- O migration toward the surface in the Si-terminated hexagonal MoSi2(10-11) slab, 1.4 O atoms/nm², from its most stable site 2.15 to 4.3 Å deep to that up to 2.15 Å deep: RPBE on rescaled rev-vdW-DF2 geometries (remark: not checked against measurements; not the effective barrier, as the route passes a lower minimum that would trap the atom) energy of the saddle point relative to the starting site, without zero-point energy 0.41 eV
- α-cristobalite SiO2(101) slab with 4.9 single Si–OH groups per square nanometer of surface, reaction Si-O-H* + SiH3(NiPr2) → Si-O-SiH3* + HNiPr2 (next cycle's ligand exchange; following O-H* + SiCl4 → O-SiCl3* + HCl and then O-SiCl3* + H2O → O-SiCl2(OH)* + HCl and then O-SiCl2(OH)* + H2O → O-SiCl(OH)2* + HCl and then O-SiCl(OH)2* + H2O → O-Si(OH)3* + HCl; the grafted Si is bonded to one O of the surface), 1.63 nm² cell: RPBE//r2SCAN+rVV10 (remark: r2SCAN+rVV10 missed its lab check on barriers; a higher saddle may lie on the way; a lower path may exist; the by-product is still bonded; the saddle covers only part of the step) reverse barrier from the adsorbed products 0.26 eV
- sp²-bonded a-BN with one extra Co atom, charge +2, Fermi level at mid-gap, mean over cells' lowest sites: r2SCAN (remark: not checked against measurements; the glass is a bond-switching model; the glass settled further in some cells) solution energy with respect to elemental bulk Co 2.23 eV, dissolution energy with respect to a free Co atom -2.40 eV
- thermal ALD of Rh on Rh(111) from Rh(Me-amd)(CO)2, then O3, then H2, doses: 10 Pa for 2 s then 100 Pa for 10 s then 100 Pa for 10 s, with 5 s purges, Me-amd: N,N'-dimethylacetamidinate: a mean-field microkinetic model on r2SCAN+rVV10//rev-vdW-DF2 (worse than guessing on published processes) (remark: this model missed its lab check; depends on steps whose barriers are unknown; the model has no sink for the precursor's carbon, so any that stays limits growth; the slab's lower magnetic state isn't used; no growth of Rh; that may be false, as this functional puts deposition too far uphill) net Rh growth per cycle at 100 °C 0.013 atoms/nm²
- HfO2 in Pca21, Ti on Hf's site next to interstitial O, charge -1, spin 1/2, about C1 symmetry, nucleus: Hf with 7 O at 2.06 to 2.23 Å, 2.06 Å from the atom with the most spin: r2SCAN on HSE06 geometries (remark: this charge is never the stable one; the electron may be partly the host's own; the isotropic part lacks core polarization) isotropic hyperfine coupling constant of ¹⁷⁷Hf -9.40 MHz, dipolar ¹⁷⁷Hf hyperfine coupling constant T (A∥ = a_iso + 2T) -0.40 MHz
- α-alumina in R-3c, No. 167, La–Zn complex (La_Al–Zn_Al), charge 0, spin 1/2, about C1 symmetry, nucleus: La with 10 O at 2.14 to 3.00 Å, part of the defect, 4.12 Å from the atom with the most spin: DD-PBE0 on HSE06 geometries (remark: the isotropic part lacks core polarization) ¹³⁹La Fermi contact hyperfine coupling 61.4 MHz, lanthanum-139 axial hyperfine parameter b (with A∥ = a + 2b) 37.3 MHz
- Al(OH)2(H2O)-NHAl(OH)2(H2O) + H2O2(aq) Al-N bond-cleavage step without O-O scission, on a cluster model of AlN, 3 further explicit waters, etchant at 1 mol/L, a path on which the metal first binds the new group: ωB97M-V/SMD//B3LYP-D4 (remark: this method missed its lab check; the metal has fewer neighbors than in many solids, so may react far more easily than its film; the metal may hold too few waters; ωB97M-V's barriers on metals are below measured ones; forms with a further bridge, which can be much lower, were left out) gas-phase electronic term ΔE‡_gas of the Gibbs energy of activation at 25 °C 74.4 kJ mol⁻¹, continuum solvation contribution to ΔG‡ at 25 °C 6.3 kJ mol⁻¹, ZPE contribution to ΔG‡ at 25 °C -12.7 kJ mol⁻¹, thermal enthalpy term in the activation free energy at 25 °C 0.4 kJ mol⁻¹, contribution of the entropy of activation to ΔG‡ at 25 °C (−TΔS‡) -1.1 kJ mol⁻¹
- wurtzite GaN with Ca on 8.33% of the cation sites and Hf on 8.33% of the cation sites, (0001) film at -2% biaxial strain, one quasi-random Ga40Ca4Hf4N48 cell, uniform polarization reversal through the layered hexagonal structure: r2SCAN+rVV10 (remark: not checked against measurements) polarisation switching barrier 545.0 meV per formula unit, ΔE(reversed − initial), same dopant site occupancy 14.5 meV per formula unit, Psp (half the switching charge along c) 132.5 μC cm⁻²
- Al7BN8 in Cm, No. 8, Ag interstitial defect, an ordered alloy: r2SCAN (remark: the spin is unsure; a lower state may be missing; this charge state isn't settled) m_loc(Ag), q = +4, PAW-sphere projection 0.03 μ_B, m_loc(Ag), q = +2, PAW-sphere projection 0.22 μ_B, m_loc(Ag), q = 0, PAW-sphere projection 0.03 μ_B
- reaction of gaseous TiF4 with 8 SiH2I2(g) to give solid TiSi2, 4 SiI4(g), 2 SiF2(g) and 8 H2(g): RPBE//rev-vdW-DF2 (remark: this method missed its lab check, putting depositions too far uphill) ZPE-uncorrected reaction energy (electronic energies only) 2.87 eV, Gibbs free energy of reaction at 200 °C and 1 bar partial pressure of each gas 0.48 eV, Gibbs free energy of reaction at 300 °C and 1 bar partial pressure of each gas 0.04 eV, Gibbs free energy of reaction at 400 °C and 1 bar partial pressure of each gas -0.40 eV
- perovskite BaTiO3 with 1 Na for Ba and 1 Nb for Ti in 8 formula units, one quasi-random cell, stress-free, space group R3m, pseudocubic axes a ≤ b ≤ c, single domain at 0 K and fixed strain: PBEsol (remark: the same calculation in r2SCAN+rVV10 missed its lab check; the cell is polar, so this may be a frozen ferroelectric's response) smallest eigenvalue of the static dielectric tensor 50.5, intermediate principal static dielectric constant 81.9, largest principal static dielectric constant 81.9
- Nb4N3 in I4/mmm, No. 139, vacancy-mediated Li diffusion, on Nb's site, paired with a vacancy of Nb: r2SCAN (remark: this method missed its lab check) activation energy of diffusion at a fixed vacancy concentration 3.57 eV